First-principles data

the titanium iron nitride Ti<sub>5</sub>FeN<sub>6</sub> (C2/m) was studied in MACE-MPA-0 (machine-learned potential) (remark: not the ground state), where its softest optical mode frequency at q = 0 (negative if unstable) equals -84.61 cm⁻¹. the MgAg<sub>2</sub>GeO<sub>4</sub>(100) surface (I-4) (d<sub>slab</sub> = 12.5 Å) was studied in GGA-PBEsol, where its valence band maximum below the vacuum level equals 6.05 eV. Within LDA, a neutral gallium self-interstitial in indium gallium aluminum nitride In<sub>2</sub>GaAl<sub>5</sub>N<sub>8</sub> (Cm) (32-site supercell) (remark: doubtful) is found to have a net spin magnetisation per cell of 0.000 μ_B and a largest on-site spin moment of 0.000 μ_B. Within PBEsol+SOC, the (110) surface of strontium ruthenium oxide Sr<sub>2</sub>Ru<sub>3</sub>O<sub>8</sub> (C2/m) (d<sub>slab</sub> = 5.4 Å) is found to have a DOS near E<sub>F</sub> (about ±0.2 eV) of 0.634 states/eV per atom, a largest on-site spin moment of 0.981 μ_B and a largest single-atom μ<sub>orb</sub> (magnitude) of 0.038 μ_B. A neutral B vacancy in In2BPAs2 (Imm2) (30-atom cell) was studied in LDA, where its DOS near E<sub>F</sub> (about ±0.4 eV) equals 0.301 states/eV per atom. The (100) surface of SrAu<sub>2</sub>Al<sub>2</sub> intermetallic (I4/mmm) (d<sub>slab</sub> = 6.5 Å) was studied in HSE06 (remark: doubtful: it includes the strain energy of another functional's geometry), where its specific surface energy equals 1.00 J/m². A neutral sulfur self-interstitial in Cd<sub>2</sub>Zn<sub>4</sub>S<sub>3</sub>Se<sub>3</sub> (P3m1) (48-site supercell) was studied in HSE06, where its calculated largest spacing between adjacent energy levels near the Fermi level equals 1.717 eV and its calculated E<sub>LUMO</sub> − E<sub>HOMO</sub> equals 1.717 eV. The (11-20) surface of palladium sulfide PdS (P6<sub>3</sub>/mmc) (d<sub>slab</sub> = 7.2 Å) was studied in r²SCAN, where its work function φ equals 5.29 eV. Within GGA-PBEsol, a fluorine atom occupying an oxygen lattice site in RuLaBa2O6 (R-3) (1 out of 18) (remark: not the ground state) is found to have a net spin magnetisation per cell of 8 μ_B and a largest on-site spin moment of 1.537 μ_B. Within LDA, a (010) film of SrYAuSe3 (about 8 Å thick (on the ordered crystal's own axes)) is found to have an E<sub>vac</sub> − E<sub>CBM</sub> of 4.04 eV. Cr substituting for Nb in A15 Nb3Sn (Pm-3n) (1 in 24) was studied in GGA-PBEsol (remark: doubtful), where its net spin magnetisation per cell equals 2.124 μ_B and its largest on-site spin moment equals 1.311 μ_B. TiNb<sub>2</sub>Ga<sub>3</sub> intermetallic (P2/m) was studied in HSE06, where its mean atomic volume equals 16.0 Å³/atom. the zirconium titanium telluride ZrTiTe<sub>4</sub> (P2/m) was studied in vdW-DF, where its DOS near E<sub>F</sub> (about ±0.4 eV) equals 0.447 states/eV per atom. Within r²SCAN, a neutral interstitial argon atom in Sr<sub>2</sub>Ag<sub>3</sub>GaAl<sub>4</sub> intermetallic (P-4m2) (30-site supercell) is found to have a maximum host-atom displacement Δr<sub>max</sub> of 1.363 angstrom. Within HISS, the (100) surface of K2TlPO4 (Imm2) (14.2 Å film) is found to have an E<sub>vac</sub> − E<sub>CBM</sub> of 2.33 eV. Within mBEEF, MnFe<sub>3</sub>Co intermetallic (Imm2) is found to have a calculated bandgap of 0.00 eV.